DFT results

We ran PBE+D3(BJ) on wurtzite ZnS (P6_3mc, hexagonal) (-1% biaxial strain in the (10-10) plane) and found that its computed band gap is 2.1 eV. Experimentally, unstrained ZnS (2H, P63mc) has a band gap of 3.91 eV (2 K, gap at Gamma).
We ran revTPSS on NiCo2Fe (P4/mmm, tetragonal) (+0.5% biaxial strain in the (100) plane) and found that its density of electronic states g(E) within roughly 0.2 eV on either side of the Fermi level is 0.810 states/eV per atom, its average electron speed at the Fermi level is 3.443 10⁵ m/s, its spin polarisation near the Fermi level is -62.66 % and its largest single-site spin moment (m_max) is 2.654 μ_B.
We ran PBEsol on ordered Ge0.125Si0.875 (Cm, monoclinic) (+3.6% biaxial strain in the (001) plane, other dimensions held) (remark: doubtful: the gap is so narrow that the bands may be inverted) and found that its hole conductivity effective mass (directional harmonic mean) is 0.184 mₑ.
We ran GW (G0W0@PBE) on ordered Ga0.75Al0.25P0.5Sb0.5 (Amm2, orthorhombic) and found that its computed band gap is 0.7 eV.
We ran MACE-MPA-0 (machine-learned potential) on TiSc2ZnO6 (R3, rhombohedral) and found that its mean atomic volume is 11 Å³ per atom.
We ran PBE on Fe2OSeI2 (P4mm, tetragonal) and found that its net spin moment is 0.7 μ_B/atom.
When a nanosheet of BiSbI6 (+2% uniaxial strain along a shortest lattice vector, other dimensions held) is calculated with HSE06, the CBM depth below vacuum is 4.0 eV.
When AlYN2 (P3m1, trigonal) is calculated with PBE, the enthalpy of formation is -1.2 eV/atom.